Computed values

CoNi₆Pd [P4/mmm] by WC => near-Fermi-level density of states (DOS, window half-width ≈ 0.2 eV) 1.297 states/eV per atom, degree of spin polarisation around E_F -74.97 %, largest single-site spin moment (m_max) 1.874 Bohr magnetons
C₂₀H₁₀N₄Se₂ [P1̄] by r2SCAN+D3(BJ) => near-Fermi-level density of states (DOS, window half-width ≈ 0.4 eV) 0.063 states/eV per atom
B5AlN4As2 [R3] by HSE06 (remark: doubtful: it includes the strain energy of another functional's geometry) => ΔE_f -0.4 eV atom⁻¹
Zr2CrAg [P4/mmm] by vdW-DF3-opt2 => near-Fermi-level density of states (DOS, window half-width ≈ 0.2 eV) 1.031 states/eV per atom, mean Fermi speed 3.032 10⁵ m/s
B2 HfRu [Pm-3m] by WC => compression modulus 218 GPa
Ag₂BiSnTe₄ [Imma], ordering with Imma symmetry, 46% of pairs unlike by r2SCAN => calculated band-gap energy 0.0 eV
InMoO₄ [Cmmm] by WC => net magnetic moment μ 0.2 μB per atom
Y2GaAl4Si [Amm2], +1.5% biaxial strain in the (001) plane, other dimensions held by OFR2 => near-Fermi-level density of states (DOS, window half-width ≈ 0.2 eV) 0.250 states/eV per atom
Ag₅In₄Ni [C2/m], (001)-plane biaxial strain: +2.4%, cell clamped out of plane by PBEsol (remark: doubtful) => E_strain 11.45 meV atom⁻¹
Ag₃AuO₈Zn₂ [P1̄] by PBEsol => calculated minimum direct energy gap 0.816 eV
InAl4P4As [I-4] by r2SCAN => calculated minimum direct energy gap 2.416 eV
Al₃B₅N₈ [P6̄m2], under 6 GPa pressure by r2SCAN+D3(BJ) => V/N 10 Å³ per atom
Hf2Cu2AlSiAs2 [P-4m2] by r2SCAN => near-Fermi-level density of states (DOS, window half-width ≈ 0.2 eV) 0.220 states/eV per atom, Voigt–Reuss–Hill shear modulus 73.00 GPa, modulus of elasticity (Hill average) 184.3 GPa, elastic modulus C11 236.1 GPa, elastic modulus C12 105.5 GPa, elastic modulus C13 87.14 GPa
Cd₂S₂Te₃Zn₃ [R3m], (0001) in-plane biaxial strain of +2% by HSE06 => calculated band-gap energy 1.1 eV
plumbous oxide [Fm3̄m], in the BaO lattice by LDA => compression modulus 42 GPa; vs measured: unstrained PbO (massicot, Pbcm): bulk modulus 23 GPa (isothermal)
AgAlSe2 [Amm2] by r2SCAN => theoretical density 4.861 g/cm³, mean nearest-neighbour (NN) spacing 2.434 Å, unit cell dimension a 8.362 Å, b lattice parameter 8.119 Å, lattice parameter c 11.79 Å; vs measured: AgAlSe2 (chalcopyrite, I-42d): density 5.07 g/cm³ (X-ray)